- TaTiW3 [I4mm, no. 107]: PBEsol average DOS within approximately ±0.2 eV of the Fermi level 0.882 states/eV per atom, VRH shear modulus G 81.63 GPa, VRH Young's modulus 220.2 GPa, C11 379.8 GPa, C12 166.9 GPa, C13 184.2 GPa
- C2TaTi [P-3m1, no. 164]: r2SCAN ρ(300 K) 27.5 micro-ohm cm
- Ti2AgCu [P4mm]: r2SCAN average volume per atom 15.5 Å3/atom
- K2NaSbO4 [I-4]: PBEsol ΔE_f -1.59 eV/atom
- CoGe3Pt2Ti3 [R32, no. 155]: HSE06 ΔE_f -0.72 eV/atom
- H6Rb2Sn [P-3m1, no. 164]: PBEsol C13 9.29 GPa, C33 26.93 GPa, C44 11.82 GPa, Poisson's ratio from the Hill-averaged bulk and shear moduli 0.224, longitudinal acoustic velocity (polycrystalline average) 3.140 km/s, aggregate shear-wave velocity V_S 1.874 km/s
- AlBF4 [I-42m, no. 121]: HSE06+BSE binding energy E_b of the lowest-energy direct exciton 1.084 eV, excitation energy of the lowest-lying bright excitonic state 3.954 eV, refractive index at 589 nm including excitonic effects 1.846
- Nb8Mn [I4/mmm]: HSE06 ΔE_f 0.17 eV/atom
- AuCoNa2O4 [Pm, no. 6]: r2SCANh magnetic moment 0.00 μB/atom
- Ba2O6SnTa [P4/mmm, no. 123], under uniaxial strain of +1.5% in the [110] direction: MACE-MPA-0 (machine-learned potential) minimum optical phonon frequency ω_min at the Γ point (imaginary modes negative) -90.95 cm⁻¹
- CuNiV [P-6m2, no. 187]: r2SCAN (remark: without LO-TO splitting) maximum zone-center phonon frequency (no LO-TO splitting) 281 cm⁻¹
- Al5Y4Zr [P4/mmm, no. 123]: AM05 (remark: doubtful: it includes the strain energy of another functional's geometry) ΔE_f -0.39 eV/atom
- CaMgS2 [R-3m, no. 166]: LDA ΔE_f -1.95 eV/atom
- Au2SrYZn2 [C2/m, no. 12]: optB88-vdW average DOS within approximately ±0.4 eV of the Fermi level 0.646 states/eV per atom
- AsGaIn2Sb2 [I-4m2, no. 119]: HSE06 average volume per atom 30.8 Å3/atom
- Ti4CoPd [Cmmm]: PET-OMat-S (machine-learned potential) ΔE_f -0.34 eV/atom